Computed values

We ran r²SCAN on RbCuSe (P63/mmc) and found that its electron effective mass is 0.12 m0.